Computed values

Within r2SCAN+rVV10, single Ga atom on unsupported 1H-phase MoTe$_2$ monolayer with one Mo atom removed (remark: this method missed its lab check) is found to have an E$_b$ at the lowest-energy site, relative to the free atom (positive = bound) of 4.02 eV, an adsorption energy at the most stable site relative to bulk Ga, negative if more stable than the bulk of -0.99 eV and a ΔE at the most stable site, relative to an adatom on the defect-free sheet of -2.63 eV.